DFT results

| Compound | Symmetry | Case | Theory | Incompressibility [GPa] | experimental value |
|---|---|---|---|---|---|
| face-centered cubic Pd | - | - | DFT (r2SCAN) | 185 | bulk modulus 195 GPa (corrected for zero-point effects) |
| monoclinic Tl2BiO5 | C2/c | - | MACE-MPA-0 (machine-learned potential) | 106 | - |
| orthorhombic CoRuZrSi2 | F222 | - | PET-OMat-S (machine-learned potential) | 178 | - |
| cubic Ga4P3N | Pm-3m | - | DFT (PBEsol) | 111 | - |
| Hg5MgS3Se3 | P3m1 | - | PET-OMat-S (machine-learned potential) | 45 | - |
| tetragonal SrMg4Ge3 | P4/mmm | - | DFT (r2SCAN) | 53 | - |
| cubic NiRu7 | Fm-3m | - | GFN1-xTB (tight binding) | 190 | - |
| hexagonal RbLiCrO4 | P63 | - | DFT (r2SCAN) | 33 | - |
| RbK2Cu3Sb2 | R-3m | on the lattice of RbK2Cu3As2 | hybrid DFT (HSE06) | 37 | - |
| hexagonal NbCoSn | P-62m | - | PET-OMat-S (machine-learned potential) | 160 | - |
| rhombohedral Sc2SbSe | R-3m | in the Sc2SbTe lattice | DFT (PBEsol) | 48 | - |
| hexagonal Mg2Y2O5 | P63/mmc | in the Mg2Sc2O5 lattice | DFT (r2SCAN) | 222 | - |
| Ir2PtPd | P4/mmm | - | DFT (PBEsol) | 313 | - |
| Ge2SnSSe2 | P-3m1 | - | PET-MAD-S 1.6 (machine-learned potential) | 57 | - |
| Co4PtCu4 | I4/mmm | - | MACE-MPA-0 (machine-learned potential) | 163 | - |
| cubic Mo2CrMn | Fm-3m | - | SevenNet-l3i5 (machine-learned potential) | 201 | - |